DFT results

| crystal | space group | case | functional | remark | result |
|---|---|---|---|---|---|
| amorphous Si3N4 with 4.3 F and 4.3 NH per nm² | - | etch step (*N)2(*NH)SiF + H2O(g) → (*N)2SiF(OH)···*NH2 (H2O adding across the Si-N back bond (to *NH)), at the Si that starts bonded to F at 1.59, N at 1.69, N at 1.80 and N at 1.84 Å, 1.16 nm² cell | rev-vdW-DF2//r2SCAN+rVV10 | not checked against measurements; one patch of a glass that a learned potential made; one site of one small amorphous model; the surface is metastable, as it has a lower form | reactant adsorption energy (negative if bound) -0.58 eV |
| VSi2 | P6222 | free-standing 1.48 nm thick (0001) film, 7 atomic layers | r2SCAN meta-GGA | magnetic here, unlike the bulk, perhaps spuriously | density of states at the Fermi level 0.425 states/(eV atom) |
| bare (100) face of MgO | - | O atom (bonded to C and Ti, and to Mg of the surface; one of 4 alike) of intact adsorbed Ti(OiPr)4, 0.57 nm⁻² coverage | r2SCAN on r2SCAN+rVV10 geometries | - | ground-state Bader charge of O -1.22 e; Bader charge of O with the core hole (hole charge included) -0.74 e; change in adsorbate Bader electron population from the ground state to the core-hole state (overestimates electron transfer) 0.16; CLS_max − CLS_min for O 1s over like atoms (initial state) 0.09 eV |
| Ru-Al compound Ru₂Al₃ | I4/mmm, No. 139 | vacancy-mediated indium diffusion, Ru-site species + V_Ru pair, chemical-potential range cut off by elemental precipitation or spontaneous vacancies, stability against other compounds not imposed | r2SCAN meta-GGA | this method missed its lab check; an upper bound; diffusion in real samples may be far faster | Ru-rich activation energy for diffusion via equilibrium vacancies 5.68 eV; Al-rich activation energy for diffusion via equilibrium vacancies 3.76 eV |